First-principles data

According to GGA-PBEsol, Sn₂PbSi₅ [Cmm2] has an elastic Debye temperature θ_D of 298.8 K.
At the GGA-PBEsol level, Ca₃SeC₃ [P-6m2] shows an elastic Debye temperature θ_D of 402.8 K.
According to GGA-PBEsol, Ba₂AgP [R-3m] has an elastic Debye temperature θ_D of 163.2 K.
According to HISS, Al₂STe₂ [Imm2] has an elastic Debye temperature θ_D of 229.4 K.
At the GGA-PBEsol level, MoRu₂Ag [P4/mmm] shows an elastic Debye temperature θ_D of 367.4 K.
At the PET-OMAD-S (machine-learned potential) level, AlGa₃P₃As [Pm] shows an elastic Debye temperature θ_D of 385.2 K.
According to SevenNet-0+D3(BJ) (machine-learned potential), Ga₄CO₄ [Cmc2₁] has an elastic Debye temperature θ_D of 409.3 K.
At the HSE level, TiPTe [Immm] shows an elastic Debye temperature θ_D of 483.9 K.
At the GGA-PBEsol level, SrPtAl₂ [R-3m] shows an elastic Debye temperature θ_D of 284.7 K.
At the r²SCAN level, CaLaPd₆Au₄ [Immm] shows an elastic Debye temperature θ_D of 256.1 K.
According to SevenNet-0 (machine-learned potential), Ca2ZnAs2 [Cmc21] has an elastic Debye temperature θ_D of 247.5 K.
At the GGA-PBEsol level, Li2GaBTe4 [I-4] shows an elastic Debye temperature θ_D of 197.9 K.
At the HSE12 level, Lu₃AuO₆ [P-1] shows an elastic Debye temperature θ_D of 386.8 K.
At the GGA-PBEsol level, In₅SnBi₃Te [P1] shows an elastic Debye temperature θ_D of 150.3 K.
At the GGA-PBEsol level, AgAlTe₂ [P-4m2] shows an elastic Debye temperature θ_D of 187.2 K.
According to PET-OMAD-S (machine-learned potential), Cu₂AuAg₆Sn₃ [C2/m] has an elastic Debye temperature θ_D of 175.6 K.
According to HSE, Mo2B3 [Imm2] has an elastic Debye temperature θ_D of 849.3 K.
At the MEAM (force field) level, Fe₈CoNi₃ [C2/m] shows an elastic Debye temperature θ_D of 395.6 K.
According to GGA-PBEsol, RbBaSrO6Cl [R3m] has an elastic Debye temperature θ_D of 333.2 K.
According to GGA-PBEsol, Ta₃PtB₄ [Pmmm] has an elastic Debye temperature θ_D of 484.2 K.
At the GGA-PBEsol level, TiV₂Si₆ [C222] shows an elastic Debye temperature θ_D of 796.5 K.
According to GGA-PBEsol, CaMg₅P₄ [P-3m1] has an elastic Debye temperature θ_D of 472.7 K.
At the GGA-PBEsol level, LaAuS₂O [P2₁] shows an elastic Debye temperature θ_D of 178.0 K.
According to GGA-PBEsol, VWB₄ [Immm] has an elastic Debye temperature θ_D of 758.5 K.
At the GGA-PBEsol level, Mg₃CdZn₄S₈ [P3m1] shows an elastic Debye temperature θ_D of 317.3 K.
According to GGA-PBEsol, TiZr2Pt [Ama2] has an elastic Debye temperature θ_D of 286.8 K.
According to GGA-PBEsol, Ta2Nb2AsN3 [Pmm2] has an elastic Debye temperature θ_D of 576.0 K.
According to PET-MAD-S 1.6 (machine-learned potential), Ta₅NbSi₂ [P-4m2] has an elastic Debye temperature θ_D of 305.9 K.
At the GGA-PBEsol level, Hf₂TiAlC₄ [Pmmm] shows an elastic Debye temperature θ_D of 599.0 K.
At the GGA-PBEsol level, Rb₂Mg₂AsSb [P4mm] shows an elastic Debye temperature θ_D of 214.6 K.
According to r²SCAN, LuCoZn [Imma] has an elastic Debye temperature θ_D of 303.1 K.
At the r²SCAN level, IrRh [R-3m] shows an elastic Debye temperature θ_D of 465.3 K.